According to hybrid DFT (HSE06), K3AgTe (space group R3c) has a calculated electronic band gap of 2.1 eV.
At the hybrid DFT (HSE06) level, BeCdIn8PbSe20Zn4 (space group P1, #1) shows a calculated electronic band gap of 1.2 eV.
At the hybrid DFT (HSE06) level, Mg23Mo8O48Os (space group R3, #146) shows a calculated electronic band gap of 1.6 eV.
According to G0W0 with spin-orbit coupling, Bi2LiNaSe4 (space group R3m, #160) has a calculated electronic band gap of 0.7 eV.
According to hybrid DFT (HSE06), PoTe5Y4 (space group Cm, #8) has a calculated electronic band gap of 1.0 eV.
According to r²SCAN+rVV10, Bi3C7K (space group P6/m, #175) has a calculated electronic band gap of 0.0 eV.
According to r²SCAN+rVV10, Ba2LiMg4Mo2O24P4Tl (space group R3, #146) has a calculated electronic band gap of 2.9 eV.
According to DFT (r2SCAN), MgNb2O4 (space group Cc) has a calculated electronic band gap of 1.6 eV.
At the DFT (r2SCAN) level, beta-germanium nitride (space group P6_3/m, #176) shows a calculated electronic band gap of 2.7 eV.
According to hybrid DFT (HSE06), zinc tin phosphide (space group P3m1, #156) has a calculated electronic band gap of 0.0 eV. Experimentally, ZnSnP2 (chalcopyrite, I-42d) has a band gap of 1.45 eV.
At the hybrid DFT (HSE06) level, O25Re2Si4V4 (space group P-1, #2) shows a calculated electronic band gap of 5.1 eV.
At the r²SCAN+rVV10 level, Nb3O10Rb2Sr2 (space group I4/mmm, #139) shows a calculated electronic band gap of 0.0 eV.